DFT results

Measurements on unstrained FeCr2S4 (spinel, Fd-3m) find a saturation moment per atom of 0.214 μB. Calculations on FeCr2S4 (iron chromium sulfide) [Fd-3m, no. 227] (uniaxial strain ε = -1.2% along [110]) with PBEsol yield a net magnetic moment μ of 0.29 Bohr magnetons per atom.
Calculations on Co4MgGe [P-6m2] (at 10 GPa) with PBE (remark: doubtful) yield a net magnetic moment μ of 0.53 Bohr magnetons per atom.